Compound	Space group	Method	Volume [Å³ per atom]
TiCu2Ga	F-43m	HSE	13.6